Calculated properties

Task: estimate the r²SCAN+rVV10 result for Mg and Si co-doped wurtzite AlN (16.7% and 16.7% of cation sites, respectively) ((0001) epitaxial film, 0% biaxial strain, alloy modeled by one Al32Mg8Si8N48 SQS).
Answer: mean Bader net atomic charge on magnesium 1.70 e

Task: estimate the DFT-r2SCAN result for brittle cleavage parallel to the (211) crystallographic plane of CoAl [Pm-3m, cubic] (cleaved between atomic layers 1.15 Å apart, each surface terminated by both Co and Al) (remark: not checked against measurements).
Answer: ideal work of separation to form two surfaces relaxed with (1×1) periodicity 5.79 J/m^2

Q: What does DFT-r2SCAN give for a Ga atom (bonded to 4 O; 3.70 Å from the defect) at an O vacancy holding two H (charge 0; as two H on metals; the missing O was bonded to 1 In and 2 Ga; nearest metals Ga at 1.8 Å, In at 2.2 Å, Ga at 2.4 Å, Ga at 3.4 Å and Ga at 3.8 Å) in amorphous In-Ga-Zn oxide (In:Ga:Zn = 2:3:1) (remark: such values missed their lab check; a learned potential made the glass)?
A: The ⁷¹Ga C_Q is 16.0 MHz and the EFG asymmetry parameter η is 0.50.

Task: estimate the harmonic transition-state theory on r²SCAN+rVV10//rev-vdW-DF2 result for the dissociation of adsorbed CH3CH2I into adsorbed CH3CHI and H on the Ir(111) surface precovered with 1.9 MeCp ligands per nm² (1.61 nm² of surface per periodic cell) (remark: the same calculation in rev-vdW-DF2 missed its lab check on clean surfaces' barriers; the barrier may be too high, as the path starts above the reactants' lowest state; any barrier to entering the layer is left out).
Answer: common logarithm of the reaction probability per surface collision from the gas phase at 300 °C, layer blocking not included -2.2

Q: What does ωB97M-V/SMD//B3LYP-D4 give for the third transition state in the aqueous cleavage of the Ge-O bond of GeF3-OSi(OH)3 (a cluster model of a silicate of Ge) by HCl (3 further explicit waters, etchant at 1 mol/L, its parts already together, associative path; at this point: H transfer)?
A: The Ge(central)–O(leaving) Wiberg index is 0.44, the intrinsic atomic orbital (IAO) charge on the Ge center is 1.69 e and the net atomic charge of the leaving O from IAO population analysis is -0.88 e.

Q: What does RPBE-D3//r²SCAN+rVV10 give for Ta(NMe2)5 adsorbed on hydroxylated wurtzite ZnO(10-10), with 3.0 terminal OH, 3.0 bridging OH and 3.0 H2O per nm² (coverage 0.75 per nm², reacted: TaC10H31N5 (with H from the surface, on O)) (remark: not checked against measurements; other products may be lower)?
A: The reactive chemisorption energy, gas-phase reference (negative = exothermic) is -1.90 eV.

Q: What does RPBE on rescaled r²SCAN geometries give for F bound to the Ru vacancy in RuTi [Pm-3m, cubic] (1 Ru and 4 Ti around the fluorine atom) (remark: not checked against measurements)?
A: The binding energy of interstitial fluorine to the vacancy excluding ZPE (positive for attraction) is 3.35 eV and the trapping energy of interstitial fluorine at the vacancy (positive if trapping is favourable, including r2SCAN zero-point energy) is 3.35 eV.

Task: estimate the r²SCAN+rVV10 result for the etch step (*Si)2SiF2 + F2(g) → (*Si)SiF3 + *SiF (F2 breaking the Si-Si back bond; once the site has reacted with 1 F2) on Si0.5Ge0.5(100)-(2×1), with one F on each dimer atom (at the Si that starts bonded to F at 1.59, F at 1.59, Si at 2.33 and Si at 2.34 Å, whose 2.34 Å bond breaks, 1.22 nm² cell) (remark: one random arrangement of the alloy).
Answer: Δμ_⊥ per cell (outward positive, post-step minus pre-step surface, any gas product gone) -0.02 e Å

Task: estimate the ωB97M-V/SMD//B3LYP-D4 with 12 explicit outer waters result for the aqueous-phase displacement of H2O from the [Hg(H2O)6]²⁺ ion by Br⁻ to form [HgBr(H2O)5]⁺ (remark: this method missed its lab check; the method's mean absolute error on like measurements is 2.5 log units).
Answer: log stability constant (log₁₀ K) at 25 °C 8.0 and standard reaction Gibbs energy at 25 °C -45.8 kJ mol⁻¹

Task: estimate the PBE0-D3(BJ)/SMD//B3LYP-D4 result for the Si–N bond-breaking reaction between OH⁻ and SiF2-NH in the Si3N4 model ring SiF2NH(SiH2NH)3 under aqueous conditions (with 3 extra explicit solvent waters and 1 molar etchant, a second alternative (associative) to the lowest-lying pathway found) (remark: this method missed its lab check; ωB97M-V's Si-N barriers are far below those from measured etch rates).
Answer: largest free energy barrier at 25 °C measured from the reactants or any preceding minimum 58.3 kJ mol⁻¹

Task: estimate the rev-vdW-DF2 result for the reaction Al(C2H5)I2* → AlI2* + C2H5* on Al/Cu-terminated η2-CuAl(001) (axes b < c < a) (remark: this method puts whole depositions too far uphill).
Answer: reaction energy at infinite separation of the adsorbed species 0.09 eV

Task: estimate the TASK result for C_Hf near the a-HfO2/a-InGaZn4O7 interface (z = 1.2 Å into a-HfO2 (z = 0 at interface 1), bonding neighbors: 5 O) (remark: one site in one model; includes a wider rearrangement of the stack; involves a charge at which the stack's own anions bond to each other; the same calculation in HSE06 missed its lab check).
Answer: thermodynamic transition level ε(+2/0) relative to the valence band maximum of amorphous InGaZn4O7 0.50 eV

Task: estimate the DFT-r2SCAN result for the (C_Si–V_Si) defect complex in beta-SiC (ground-state configuration in each charge state) (remark: the spin is unsure; not checked against measurements).
Answer: (0/-) acceptor level above the valence band 1.11 eV, pressure coefficient of the (0/-1) transition level relative to the valence band maximum -4 meV/GPa and shift per unit pressure of the (0/-1) trap depth measured from the conduction band edge, E_C − E_T 1 meV/GPa

Q: What does rev-vdW-DF2 on r²SCAN+rVV10 geometries give for one H2O molecule in amorphous phase of La2Si2O7 (remark: not checked against measurements; a learned potential made the glass; for the intact gas, which may also react with the glass; in some cells what the saddle joins is unconfirmed, or the barrier is only a lower bound for its path, or a lower path may be missing, or counted from a lower form of the glass, or a lower site may be missing, or the energy may include a settling of the glass)?
A: The diffusion energy barrier ΔE_diff (top of the easiest pathway through the glass, with the lowest-energy site as zero), median value for 5 cells is 1.86 eV.

Task: estimate the DFT-r2SCAN result for an O atom (bonded to 4 In; 3.55 Å from the defect) at interstitial H (charge -1; as H on metal; nearest metals In at 1.9 Å, In at 2.0 Å, Zn at 2.9 Å, In at 3.1 Å and In at 3.1 Å) in amorphous In-Zn oxide (In:Zn = 2:1) (remark: not checked against measurements; a learned potential made the glass; usually not the lowest form at this charge; without the cell's charged background, about 0.2 eV higher per unit of positive charge; with the core hole its sign may differ).
Answer: ΔE_B(O 1s, initial state) with respect to the pristine-film O average -0.09 eV and initial-state oxygen 1s core-electron binding energy minus that of the same atom without the defect -0.01 eV

Task: estimate the RPBE on r²SCAN geometries result for Ta_Al in Mo3Al [Pm-3n, cubic] (remark: not checked against measurements).
Answer: Ta impurity formation energy, referenced to bulk Ta and bulk Al 1.29 eV